First-principles data

V2O3(SeO4)2 (space group C2/c, #15), point defect Mo_V by HSE06 hybrid DFT => transition level above valence band (+1/0) 2.46 eV, transition level below conduction band (+1/0) 1.27 eV
Cd2ZnS3 (space group Imm2, #44), point defect F_S, 2b site (0, 0.5, 0.72), under growth conditions most favorable to the defect by r2SCAN with HSE06 band edges (remark: further charges may be stable) => formation energy with Fermi level in mid gap 0.50 eV
ZrS2 (space group P-3m1, #164) by r2SCAN+rVV10 => calculated layer band gap 1.52 eV, calculated layer least direct gap 2.02 eV
GaTe1−xSex (x = 0.25) (space group P6_3/mmc, #194), random solid solution by r2SCAN+rVV10 => mixing energy 10.0 meV/atom, interaction parameter 0.107 eV per shared site, density 5.28 g/cm³, volume above Vegard's law 0.7 %
Li2B6O9F2 (space group Cc, #9), point defect Mg_Li, 4a site at (0.08, 0.25, 0.17) by r2SCAN with HSE06 band edges => zero phonon line (hole capture at charge -3) 7.16 eV, relaxation energy (hole capture at charge -3) 2.60 eV, mean phonon energy (hole capture at charge -3) 67 meV, classical barrier to nonradiative capture (hole capture at charge -3) 2.00 eV, emission peak if radiative (hole capture at charge -3) 4.56 eV, emission width at 300 K (hole capture at charge -3) 1.06 eV
Mg3N2 (space group Ia-3, #206), point defect v_N, 8a site at (0, 0, 0) by r2SCAN with HSE06 band edges => emission width at 300 K (electron capture at charge +2) 0.46 eV
NaCaAlF6 (space group P321, #150), (10-10) facet, outermost layer F, subsurface F, F and Ca, from the bulk band edges by HSE06 hybrid DFT => ionization energy 11.01 eV
Cs2Sn(NH2)6 (space group P-3), N vacancy by HSE06 hybrid DFT => transition level above valence band (+1/0) 3.29 eV, transition level below conduction band (+1/0) 0.95 eV, transition level above valence band (0/-1) 3.39 eV, transition level below conduction band (0/-1) 0.85 eV
ThOSe (space group P4/nmm, #129), point defect v_O, at the chemical potential limit most favorable to the defect by r2SCAN with HSE06 band edges (remark: further charges may be stable) => formation energy with Fermi level at valence band top (charge +2) -2.13 eV, formation energy with Fermi level at valence band top (charge +1) -1.34 eV, formation energy with Fermi level at valence band top (charge 0) 0.14 eV
C2H7FeO8P (space group P2_1/c, #14) by r2SCAN+U+rVV10 => magnetisation 0.15 T
La2Sc2Sn2O (space group I4/mmm, #139), (103) facet, outermost layer a half layer of ScO, subsurface Sn by r2SCAN meta-GGA => tensile surface stress averaged over directions 0.6 N/m
pyrochlore Y2Ge2O7, point defect N_O, 48f site, fractional coordinates 0.42, 0.12, 0.12 by r2SCAN with HSE06 band edges (remark: further charges may be stable) => unpaired electrons (charge +3) 0.00, unpaired electrons (charge 0) 1, unpaired electrons (charge -1) 0.00